wurtzite GaN [P63mc], B on Ga's site next to interstitial N, charge +2, spin 1/2, about Cs symmetry, nucleus: Ga with 4 N at 1.91 to 2.00 Å, 2.78 Å from the atom with the most spin, mean of 4 alike by hybrid DFT (HSE06) -> quadrupole coupling eQVzz/h of ⁶⁹Ga 31.6 MHz, field-gradient asymmetry η 0.24, net spin on the atom (in its Voronoi cell) 0.022 electrons, net s spin on the atom (in its PAW sphere) 0.005 electrons, net p spin on the atom (in its PAW sphere) 0.017 electrons, net d spin on the atom (in its PAW sphere) 0.004 electrons